* MgCd3Ti4Bi4 [Amm2]: r²SCAN average volume per atom 22.9 Å3/atom
* Cu2NiO2 [C2/c], moments aligned in the same direction: PBEsol average volume per atom 12.0 Å3/atom